ABC-type thermal ALD of Rh on Rh(111) with Rh(EtCp)(chd) (A), O2 (B) and CH3OH (C), doses: 10 Pa for 2 s then 100 Pa for 10 s then 100 Pa for 10 s, with 5 s purges, chd: 1,3-cyclohexadiene
functional: a mean-field microkinetic model on optB88-vdW//rev-vdW-DF2 (worse than guessing on published processes)
remark: this model missed its lab check; the model has no sink for the precursor's carbon, so any that stays limits growth; no sign that the precursor is stable
high-temperature end of the ALD window for a scan from 50 to 400 °C: 400 °C